{"formula": "CdHgS2", "sg": "Pmn21", "case": "S antisite on the Cd site", "xc": "DFT-HSE06", "remark": "further charges may be stable", "charge-state transition level (2+/+) referenced to the VBM [eV]": 0.11, "charge-state transition level (2+/+) under the CBM [eV]": 1.13, "charge-state transition level (+/0) referenced to the VBM [eV]": 0.84, "charge-state transition level (+/0) under the CBM [eV]": 0.40}
{"formula": "BaBi2Mg2", "sg": "P-3m1", "case": "Bi self-interstitial", "xc": "r2SCAN+rVV10 with HSE06 band edges", "remark": "further charges may be stable", "300 K emission peak width (FWHM) for capture of a VBM hole by the 0 charge state [eV]": 0.26}
{"formula": "C14H18Cu2N2O14 (01-1) surface", "sg": "P-1", "case": "H (out of HO) termination above HO, 2 H, 2 H, O (out of HO) and H", "xc": "r2SCAN+rVV10", "energy per unit area to cleave the crystal [meV/Å^2]": 28.8, "isotropic part of the surface stress tensor (positive for tension) [N/m]": 0.2}
{"formula": "Au3NbTe4", "sg": "P-43m", "case": "substitutional Co on the Nb site", "xc": "r2SCAN+rVV10 with HSE06 band edges", "charge-state transition level (0/−) referenced to the VBM [eV]": 0.31, "charge-state transition level (0/−) under the CBM [eV]": 1.26, "charge-state transition level (−/3−) referenced to the VBM [eV]": 0.71, "charge-state transition level (−/3−) under the CBM [eV]": 0.86}
{"formula": "Ga4O9Sr3", "sg": "P-1", "case": "substitutional Cl on the O site, 2i site at (0.3, 0.64, 0.91)", "xc": "DFT-HSE06", "charge-state transition level (+/−) referenced to the VBM [eV]": 3.73, "charge-state transition level (+/−) under the CBM [eV]": 0.96}
{"formula": "ordered crystalline GaInO4Zn", "case": "diffusion of interstitial He, charge state 0", "xc": "DFT-r2SCAN", "migration energy barrier along the [0 1 0] direction [eV]": 1.15, "upper bound to the energy barrier for 2D migration in the (0 0 1) plane [eV]": 1.27, "upper-bound estimate of the three-dimensional migration energy barrier [eV]": 2.61}
{"formula": "Pd3Se8Ta2", "sg": "Pbam", "case": "H interstitial", "xc": "DFT-HSE06", "charge-state transition level (+/0) referenced to the VBM [eV]": 0.93, "charge-state transition level (+/0) under the CBM [eV]": 0.30, "charge-state transition level (0/−) referenced to the VBM [eV]": 1.04, "charge-state transition level (0/−) under the CBM [eV]": 0.20}
{"formula": "HgMg4S5", "sg": "R3m", "case": "vacant Hg site", "xc": "r2SCAN with HSE06 band edges", "remark": "further charges may be stable", "charge-state transition level (2+/0) referenced to the VBM [eV]": 0.35, "charge-state transition level (2+/0) under the CBM [eV]": 1.93, "charge-state transition level (−/2−) referenced to the VBM [eV]": 1.28, "charge-state transition level (−/2−) under the CBM [eV]": 1.00}